DFT results

FeHLi$_{3}$O$_{8}$P$_{2}$ (P-1, No. 2); r2SCAN+U; mean Bader charge (Li) 0.91 e; mean Bader charge (Fe) 1.54 e; mean Bader charge (H) 0.65 e; mean Bader charge (P) 3.87 e; mean Bader charge (O) -1.58 e
Cl$_{12}$Cu$_{3}$KLi$_{4}$ (Im-3, No. 204); r²SCAN; magnetic moment 0.10 μB per atom